Compound & Space group & Functional & Remark & Result \\
\hline
NaLi₂V₃O₆ & #8 & PET-OMAD-S (machine-learned potential) & - & shear modulus (VRH average) 110.7 GPa; Hill-averaged Young's modulus 270.6 GPa; ν (Hill average) 0.222; longitudinal acoustic velocity (polycrystalline average) 8.212 km/s; aggregate shear-wave velocity V_S 4.907 km/s; Θ_D (elastic) 789.1 K \\
CuGePS & R3m & PET-OMAD-S (machine-learned potential) & - & shear modulus (VRH average) 36.70 GPa; Hill-averaged Young's modulus 96.17 GPa; elastic constant C11 133.4 GPa; elastic constant C12 58.84 GPa; elastic constant C13 52.12 GPa; elastic constant C33 170.4 GPa \\
ZrMn2As2 & I4/mmm & MACE-MPA-0 (machine-learned potential) & doubtful: it relaxed to a cell whose proportions differ from the given one's by over 8% & shear modulus (VRH average) 41.64 GPa; Hill-averaged Young's modulus 113.4 GPa; elastic constant C11 177.1 GPa; elastic constant C12 121.5 GPa; elastic constant C13 118.3 GPa; elastic constant C33 158.6 GPa \\
YRhAl₅ & #123 & MACE-MPA-0 (machine-learned potential) & - & shear modulus (VRH average) 75.74 GPa; Hill-averaged Young's modulus 182.5 GPa; elastic constant C11 199.3 GPa; elastic constant C12 38.80 GPa; elastic constant C13 60.85 GPa; elastic constant C33 210.1 GPa \\
Ti2PtPd & Cmmm & EAM (force field) & - & shear modulus (VRH average) 32.50 GPa; Hill-averaged Young's modulus 90.79 GPa; ν (Hill average) 0.397; longitudinal acoustic velocity (polycrystalline average) 4.338 km/s; aggregate shear-wave velocity V_S 1.793 km/s; Θ_D (elastic) 238.2 K \\
Ag₂SnS₂Te & #44 & PET-OMat-S (machine-learned potential) & - & shear modulus (VRH average) 12.62 GPa; Hill-averaged Young's modulus 34.43 GPa; ν (Hill average) 0.364; longitudinal acoustic velocity (polycrystalline average) 3.360 km/s; aggregate shear-wave velocity V_S 1.555 km/s; Θ_D (elastic) 171.9 K \\
K2BaPtO4 & I-4m2 & MACE-MPA-0 (machine-learned potential) & - & shear modulus (VRH average) 19.24 GPa; Hill-averaged Young's modulus 50.79 GPa; elastic constant C11 102.1 GPa; elastic constant C12 50.64 GPa; elastic constant C13 18.62 GPa; elastic constant C33 65.59 GPa \\
Cd₄In₆O₁₂Te & #217 & PBEsol & - & shear modulus (VRH average) 15.74 GPa; Hill-averaged Young's modulus 44.16 GPa; elastic constant C11 91.32 GPa; elastic constant C12 67.27 GPa; elastic constant C44 18.86 GPa; highest zone-center phonon frequency of the computed cell 620.5 1/cm \\
Ga3AlPSb3 & Amm2 & PET-OMat-S (machine-learned potential) & - & shear modulus (VRH average) 29.49 GPa; Hill-averaged Young's modulus 73.71 GPa; ν (Hill average) 0.250; Vickers hardness predicted by an empirical model 4.453 GPa; longitudinal acoustic velocity (polycrystalline average) 4.327 km/s; aggregate shear-wave velocity V_S 2.499 km/s \\
Rb₂Ca₂AsSb & #99 & PBEsol & - & shear modulus (VRH average) 10.76 GPa; Hill-averaged Young's modulus 27.46 GPa; elastic constant C11 42.61 GPa; elastic constant C12 4.93 GPa; elastic constant C13 14.21 GPa \\
ZrTiNbAu & #99 & PET-OMat-S (machine-learned potential) & - & shear modulus (VRH average) 39.28 GPa; Hill-averaged Young's modulus 106.9 GPa; elastic constant C11 160.7 GPa; elastic constant C12 126.2 GPa; elastic constant C13 105.4 GPa; elastic constant C33 162.6 GPa \\
K2NaSbO4 & I-4 & PBEsol & - & shear modulus (VRH average) 8.04 GPa; Hill-averaged Young's modulus 22.12 GPa; elastic constant C11 75.27 GPa; elastic constant C12 18.11 GPa; elastic constant C13 31.00 GPa \\
TiSnS2Se2 & P-3m1 & rev-vdW-DF2 & - & shear modulus (VRH average) 19.42 GPa; Hill-averaged Young's modulus 49.27 GPa; elastic constant C11 112.5 GPa; elastic constant C12 28.70 GPa; elastic constant C13 13.89 GPa; elastic constant C33 35.25 GPa \\
Ag₂AuCu₅ & #65 & PET-MAD-S 1.6 (machine-learned potential) & - & shear modulus (VRH average) 40.62 GPa; Hill-averaged Young's modulus 109.8 GPa; highest zone-center phonon frequency of the computed cell 206.6 1/cm; formation energy referenced to the Cmmm phases of Au₃Cu₅ and Ag₃Cu₅ 2.156 meV atom⁻¹; ν (Hill average) 0.351; longitudinal acoustic velocity (polycrystalline average) 4.018 km/s \\
Nb₃Mo₃RuCu & #25 & PET-OMat-S (machine-learned potential) & - & shear modulus (VRH average) 77.01 GPa; Hill-averaged Young's modulus 205.2 GPa; ν (Hill average) 0.332; longitudinal acoustic velocity (polycrystalline average) 5.702 km/s; aggregate shear-wave velocity V_S 2.859 km/s; Θ_D (elastic) 378.0 K \\
CGe₉Si₂ & #156 & PET-MAD-S 1.6 (machine-learned potential) & - & shear modulus (VRH average) 48.74 GPa; Hill-averaged Young's modulus 121.0 GPa; elastic constant C11 144.8 GPa; elastic constant C12 49.29 GPa; elastic constant C13 32.75 GPa; elastic constant C33 184.9 GPa \\
Mo₃AsP₂ & #187 & PET-OMat-S (machine-learned potential) & - & shear modulus (VRH average) 127.5 GPa; Hill-averaged Young's modulus 315.0 GPa; elastic constant C11 304.9 GPa; elastic constant C12 90.69 GPa; elastic constant C13 152.2 GPa; elastic constant C33 447.8 GPa \\
KAgPo & P4/nmm & PET-MAD-S 1.6 (machine-learned potential) & - & shear modulus (VRH average) 9.91 GPa; Hill-averaged Young's modulus 26.07 GPa; elastic constant C11 43.23 GPa; elastic constant C12 8.07 GPa; elastic constant C13 18.71 GPa; elastic constant C33 35.17 GPa \\
SnPb₄Se₄Te & #160 & LDA & - & shear modulus (VRH average) 33.61 GPa; Hill-averaged Young's modulus 84.05 GPa; elastic constant C11 99.83 GPa; elastic constant C12 27.12 GPa; elastic constant C13 42.65 GPa; elastic constant C33 80.59 GPa \\
VAsP & #12 & r2SCAN & - & shear modulus (VRH average) 106.6 GPa; Hill-averaged Young's modulus 255.0 GPa; ν (Hill average) 0.196; longitudinal acoustic velocity (polycrystalline average) 6.973 km/s; aggregate shear-wave velocity V_S 4.287 km/s; Θ_D (elastic) 571.5 K \\
K₃MgCdBiO₆ & #5 & PET-OMat-S (machine-learned potential) & - & shear modulus (VRH average) 40.84 GPa; Hill-averaged Young's modulus 103.6 GPa; ν (Hill average) 0.269; longitudinal acoustic velocity (polycrystalline average) 5.024 km/s; aggregate shear-wave velocity V_S 2.826 km/s; Θ_D (elastic) 378.5 K \\
TiSi₅C₆ & #156 & PET-MAD-S 1.6 (machine-learned potential) & - & shear modulus (VRH average) 139.5 GPa; Hill-averaged Young's modulus 339.5 GPa; elastic constant C11 435.5 GPa; elastic constant C12 106.9 GPa; elastic constant C13 61.71 GPa; elastic constant C33 467.1 GPa \\
RbCdSbF₆ & #149 & PBEsol & - & shear modulus (VRH average) 5.45 GPa; Hill-averaged Young's modulus 15.19 GPa; elastic constant C11 44.85 GPa; elastic constant C12 39.32 GPa; elastic constant C13 16.27 GPa \\
Ag₂CuGeTe₄ & #121 & PET-OMat-S (machine-learned potential) & - & shear modulus (VRH average) 12.65 GPa; Hill-averaged Young's modulus 34.66 GPa; elastic constant C11 51.82 GPa; elastic constant C12 37.05 GPa; elastic constant C13 40.66 GPa; elastic constant C33 61.47 GPa \\